Ca2SeF2 (space group I4/mmm, no. 139) | HLE17 | effective mass of electrons 0.83 m_0
BaHOI (space group P63mc) | r2SCAN+D3(BJ) | effective mass of electrons 0.37 m_0
YGaF6 (space group Fm-3m, no. 225) | rMGGAC | effective mass of electrons 0.62 m_0
NaAgTe (space group P4/nmm, no. 129) | r²SCAN | effective mass of electrons 0.13 m_0
Be2Cd2STe3 (space group Pmm2) | r²SCAN | effective mass of electrons 0.20 m_0
RbSr2TlI6 (space group R3, no. 146) | r²SCAN | effective mass of electrons 0.90 m_0
CaAl2TiO6 (space group R-3, no. 148) | mTASK (remark: doubtful) | effective mass of electrons 2.98 m_0
ordered Sc0.25In0.25Al0.5N (space group R-3m, no. 166) | SOGGA | effective mass of electrons 0.47 m_0
AgAl2S3I (space group Cm, no. 8) | optB88-vdW | effective mass of electrons 0.25 m_0
La3Au3Bi2SbH3 (space group R3, no. 146) | revTPSS (remark: doubtful: the gap is so narrow that the bands may be inverted) | effective mass of electrons 0.72 m_0
Rb2Pt3Se4 (space group Fmmm) | rSCAN | effective mass of electrons 0.68 m_0
RbKSe6At2 (space group R3) | r²SCAN | effective mass of electrons 0.62 m_0